Calculated properties

DFT-r2SCAN predicts that Zn2In2Sn (P4/mbm) has a 450 nm reflectance of 88 %, a 550 nm reflectance of 88 %, a 633 nm reflectance of 88 % and a 650 nm reflectance of 88 %.
DFT-r2SCAN predicts that the strontium gold germanide Sr₂AuGe₂ (C2/m, #12) has a 450 nm reflectance of 47 %, a 550 nm reflectance of 42 %, a 633 nm reflectance of 39 % and a 650 nm reflectance of 39 %.
DFT-r2SCAN gives the Pd-Pt-Ga compound PdPt₅Ga₂ (Pbam, #55) a 450 nm reflectance of 64 %, a 550 nm reflectance of 64 %, a 633 nm reflectance of 62 % and a 650 nm reflectance of 61 %.
r²SCAN+rVV10 gives the lanthanum rhodium antimonide LaRhSb (I4₁md, #109) a 450 nm reflectance of 39 %, a 550 nm reflectance of 46 %, a 633 nm reflectance of 56 % and a 650 nm reflectance of 57 %.
DFT-r2SCAN predicts that CaAgAu2Zn2 (P-3m1) has a 450 nm reflectance of 73 %, a 550 nm reflectance of 72 %, a 633 nm reflectance of 71 % and a 650 nm reflectance of 71 %.
DFT-r2SCAN gives Hf3Zr2In2 (C2/m) a 450 nm reflectance of 50 %, a 550 nm reflectance of 52 %, a 633 nm reflectance of 56 % and a 650 nm reflectance of 56 %.
DFT-r2SCAN gives the Ti-Pt-Zn compound Ti₂Pt₉Zn (P4/mmm, #123) a 450 nm reflectance of 63 %, a 550 nm reflectance of 65 %, a 633 nm reflectance of 62 % and a 650 nm reflectance of 62 %.
DFT-r2SCAN predicts that the strontium gallium germanide Sr₂Ga₂Ge (C2/m, #12) has a 450 nm reflectance of 44 %, a 550 nm reflectance of 47 %, a 633 nm reflectance of 48 % and a 650 nm reflectance of 48 %.
DFT-r2SCAN predicts that the Mg-In-Ga compound MgIn₆Ga₂ (Immm, #71) has a 450 nm reflectance of 85 %, a 550 nm reflectance of 85 %, a 633 nm reflectance of 86 % and a 650 nm reflectance of 87 %.
DFT-r2SCAN gives Cd₂In₂Li₂NiPd (P4̄m2, #115) a 450 nm reflectance of 52 %, a 550 nm reflectance of 54 %, a 633 nm reflectance of 56 % and a 650 nm reflectance of 56 %.
DFT-r2SCAN predicts that the La-Zn-Al compound LaZn₉Al₂ (I4₁/amd, #141) has a 450 nm reflectance of 70 %, a 550 nm reflectance of 70 %, a 633 nm reflectance of 71 % and a 650 nm reflectance of 71 %.
DFT-r2SCAN predicts that the copper sulfide Cu₉S₈ (Fm3̄m, #225) has a 450 nm reflectance of 17 %, a 550 nm reflectance of 26 %, a 633 nm reflectance of 43 % and a 650 nm reflectance of 50 %.